compound & case & theory & remark & result \\
\hline
(2×2)-O/Ru(0001) (0.25 ML, hcp hollow) & surface Ru atom (bonded to 9 Ru, and to F of the adsorbate; 1.2 Å below the adsorbate-free surface's top heavy atom) beside intact adsorbed CH2F2, coverage 0.99 per nm² & RPBE ΔSCF on r²SCAN+rVV10 geometries & its lab check passed, but had no case like this & Ru 3d5/2 BE (vs. EF, one-point calibration to experiment) 279.60 eV; binding energy offset of the ruthenium 3d5/2 photoemission peak from the substrate's own peak -0.39 eV \\
(101) face of alpha-cristobalite (SiO2) bearing 4.9 silicon-bonded CH3 groups per square nanometer & Ru atom (in O4Ru; bonded to 4 O) of reacted RuO4 (turned into CH3O4Ru (with CH3 from the slab, on Si)), coverage 0.61 per nm² & r²SCAN ΔSCF on r²SCAN+rVV10 geometries & its lab check passed, but had no case like this; its calibration, in a metal, may not carry over; other products may be lower; less sure, as electrons probably drifted into a level that the hole pulls down; functionals disagree widely; less sure for a transition metal in a compound & Ru 3d5/2 core ionization energy (relative to the vacuum level of the surface with no adsorbate, calibrated using one experimental peak) 291.16 eV \\